DFT results

| Crystal | Symmetry | Case | Theory | Remark | Result |
|---|---|---|---|---|---|
| Hf2IrCu | Fm-3m, #225 | in the Hf2FeCu lattice | DFT-PBEsol | - | lowest optical phonon frequency at Γ (imaginary shown as negative) 103.5 1/cm |
| Co3Si | Pm-3m, #221 | - | LDA (VWN) | - | net spin moment 0.35 μB/atom |
| Ti2Si | P-62m, #189 | - | DFT-r2SCAN | - | intrinsic resistivity at 300 K 28.0 μΩ cm |
| 4H-germanium | P63/mmc, #194 | P63/mmc symmetry prior to optimization | r²SCAN+D3(BJ) | - | E − E(diamond structure) 11.72 meV/atom |
| Zr3S3Se2Te | P3m1, #156 | - | HSE06+D3(BJ) | - | electronic DOS in a window of about ±0.2 eV centered on the Fermi energy 0.150 states/eV per atom; isotropic shear modulus μ (Hill approximation) 29.91 GPa; E_VRH 72.75 GPa; elastic modulus C11 121.9 GPa; elastic modulus C12 23.40 GPa; elastic modulus C13 14.48 GPa |
| LuHBr | R-3m, #166 | - | r²SCAN+D3(BJ) | - | crystal density 7.619 g cm⁻³; average nearest-neighbour interatomic distance 2.343 Å; a-axis lattice constant 3.687 Å; c lattice constant 28.43 Å; avg. NN distance at the Br site (6 neighbors) 2.972 Å |
| B5N2As3 | Imm2, #44 | - | DFT-PBEsol | without LO-TO splitting | highest optical phonon frequency at Γ 945 1/cm |
| cubic calcium ferrate(IV) | - | - | optB88-vdW | - | net spin moment 0.67 μB/atom |
| K2YbCl4 | I4/mmm, #139 | - | DFT-PBEsol | - | atomic volume 31.2 A^3/atom |
| BaNiRuGe2 | F222 | - | DFT-PBEsol | - | theoretical energy gap 0.00 eV |
| ScMnFeCo3 | R3m, #160 | - | DFT (LDA) | - | net spin moment 1.60 μB/atom |
| CdZn2SeTe2 | P2, #3 | uniaxial strain ε = +2.4% along [010] | PET-OMAD-S (machine-learned potential) | without LO-TO splitting | highest optical phonon frequency at Γ 197 1/cm |
| Cl3F | Cmc21 | at 8 GPa | HSE06+D3 | - | largest Cl–ligand distance in the first coordination shell 1.967 Å; relative volume change -37.14 % |
| CaIn2SiGe | C2/m, #12 | - | PET-MAD-S 1.6 (machine-learned potential) | - | isotropic shear modulus μ (Hill approximation) 29.31 GPa; E_VRH 73.85 GPa; highest phonon frequency at q = 0 for the cell used in the calculation 288.3 1/cm; CaIn2Ge2–CaIn2Si2 mixing energy (P-3m1 endmembers as reference) -0.890 meV/atom; ν_VRH 0.260; polycrystalline longitudinal sound velocity 4.276 km/s |
| TaCu3Zn2 | P4/mmm, #123 | - | DFT-HSE06 | - | atomic volume 13.7 A^3/atom |
| Ti2GeSi3 | Cm | - | DFT-r2SCAN | - | atomic volume 14.4 A^3/atom |